{"compound": "trigonal GeSb4Te7", "system": "neutral antimony vacancy defect (Vac_Sb) (site 2 of 2), pure-element reservoirs, 36-atom supercell", "method": "optB88-vdW", "remark": "doubtful: it includes the strain energy of another functional's geometry", "formation energy [eV]": 1.40}
{"compound": "magnesium cadmium mercury telluride Mg2CdHgTe4", "space_group": "P1", "system": "neutral tellurium vacancy defect (Vac_Te) (next to 2 Cd and 2 Mg), pure-element reservoirs, 32-atom supercell", "method": "PET-OMat-S (machine-learned potential)", "formation energy [eV]": 2.77}
{"compound": "ordered Ga0.5Al0.5P", "space_group": "R3m", "system": "neutral gallium vacancy defect (Vac_Ga), pure-element reservoirs, 28-atom supercell", "method": "SevenNet-0 (machine-learned potential)", "formation energy [eV]": 2.96}
{"compound": "magnesium cadmium zinc oxide MgCd2ZnO4", "space_group": "P3m1", "system": "neutral cadmium on the magnesium site (Cd_Mg), pure-element reservoirs, 32-atom supercell", "method": "RPBE", "remark": "doubtful: it includes the strain energy of another functional's geometry", "formation energy [eV]": 3.47}
{"compound": "Bi4Te2Se", "space_group": "R-3m", "system": "neutral Se vacancy, 28-atom cell, from the pure elements", "method": "DFT (r2SCAN)", "remark": "doubtful: it includes the strain energy of another functional's geometry", "formation energy [eV]": 2.09}
{"compound": "palladium tantalum niobium sulfide PdTaNbS6", "space_group": "Cm", "system": "neutral tantalum interstitial (Ta_i), pure-element reservoirs, 27-atom supercell", "method": "MACE-MPA-0 (machine-learned potential)", "remark": "doubtful: it includes the strain energy of another functional's geometry", "formation energy [eV]": -0.97}
{"compound": "Co3NiSi4", "space_group": "R3", "system": "neutral Ni vacancy, 32-atom cell, from the pure elements", "method": "DFT (r2SCAN)", "formation energy [eV]": 1.13}
{"compound": "IrCoSi2", "space_group": "P21", "system": "neutral Si-on-Co antisite, 32-atom cell, from the pure elements", "method": "DFT (PBE)", "formation energy [eV]": 3.53}
{"compound": "InGa2P2Sb", "space_group": "P3m1", "system": "neutral antimony vacancy defect (Vac_Sb), pure-element reservoirs, 24-atom supercell", "method": "TPSS", "remark": "doubtful: it includes the strain energy of another functional's geometry", "formation energy [eV]": -0.16}
{"compound": "Au2PbP2", "space_group": "Cmcm", "system": "neutral P vacancy, 30-atom cell, from the pure elements", "method": "PET-OMAD-S (machine-learned potential)", "formation energy [eV]": 2.13}
{"compound": "Cd2AsBr", "space_group": "P3m1", "system": "neutral Br vacancy, 36-atom cell, from the pure elements", "method": "DFT (PBE)", "remark": "doubtful: it includes the strain energy of another functional's geometry", "formation energy [eV]": 2.71}
{"compound": "delta′-NbN", "system": "neutral nitrogen vacancy defect (Vac_N), supercell size: 36 atoms, chemical potential limit: N-rich", "method": "DFT-LDA", "remark": "doubtful: it includes the strain energy of another functional's geometry", "formation energy [eV]": 4.15}
{"compound": "ordered Sb2Te2.5Se0.5", "space_group": "P1", "system": "neutral selenium on the tellurium site (Se_Te) (site 5 of 5), pure-element reservoirs, 30-atom supercell", "method": "MACE-MPA-0+D3(BJ) (machine-learned potential)", "formation energy [eV]": -0.21}
{"compound": "NaAg2SbS4", "space_group": "I-42m", "system": "neutral sodium on the antimony site (Na_Sb), pure-element reservoirs, 32-atom supercell", "method": "PET-OMat-S+D3(BJ) (machine-learned potential)", "remark": "doubtful: it relaxed to a cell whose proportions differ from the given one's by over 8%", "formation energy [eV]": 2.68}
{"compound": "In4P2AsSb", "space_group": "Amm2", "system": "neutral As-on-In antisite (next to 2 P and 2 Sb), 32-atom cell, from the pure elements", "method": "DFT (r2SCAN)", "formation energy [eV]": 1.71}
{"compound": "zirconium ruthenium oxide ZrRuO4", "space_group": "Cmmm", "system": "neutral zirconium vacancy defect (Vac_Zr), pure-element reservoirs, 24-atom supercell", "method": "DFT (PBE)", "formation energy [eV]": 9.80}
{"compound": "Nb4CN3", "space_group": "P-3m1", "system": "neutral nitrogen vacancy defect (Vac_N) (site 2 of 2), pure-element reservoirs, 32-atom supercell", "method": "PET-OMat-S (machine-learned potential)", "formation energy [eV]": 2.06}
{"compound": "wurtzite ZnO", "space_group": "P63mc", "system": "neutral O vacancy, 36-atom cell, Zn-rich", "method": "PET-OMat-S (machine-learned potential)", "formation energy [eV]": 0.87}
{"compound": "scandium gallium oxide ScGa3O6", "space_group": "Cm", "system": "neutral oxygen vacancy defect (Vac_O) (next to 1 Ga and 2 Sc), pure-element reservoirs, 30-atom supercell", "method": "DFT (PBEsol)", "formation energy [eV]": 4.85}
{"compound": "ordered Sc0.8In0.2N", "space_group": "C2/m", "system": "neutral lithium interstitial (Li_i), pure-element reservoirs, 30-atom supercell", "method": "DFT (PBE)", "formation energy [eV]": 2.40}
{"compound": "nickel indium antimonide Ni4InSb", "space_group": "P-6m2", "system": "neutral indium on the antimony site (In_Sb), pure-element reservoirs, 36-atom supercell", "method": "DFT (r2SCAN)", "remark": "doubtful: it includes the strain energy of another functional's geometry", "formation energy [eV]": 0.14}
{"compound": "Sn2GeSiO8", "space_group": "P2", "system": "neutral tin vacancy defect (Vac_Sn) (site 1 of 2), pure-element reservoirs, 48-atom supercell", "method": "RPBE", "remark": "doubtful: it includes the strain energy of another functional's geometry", "formation energy [eV]": 9.26}
{"compound": "ordered Hf0.25Zr0.75O2", "space_group": "I-42m", "system": "neutral hydrogen interstitial (H_i), pure-element reservoirs, 24-atom supercell", "method": "SCAN", "remark": "doubtful: it includes the strain energy of another functional's geometry", "formation energy [eV]": 2.85}
{"compound": "zirconium tungsten carbide Zr4WC5", "space_group": "R-3m", "system": "neutral hydrogen interstitial (H_i), pure-element reservoirs, 30-atom supercell", "method": "DFT (r2SCAN)", "formation energy [eV]": 0.64}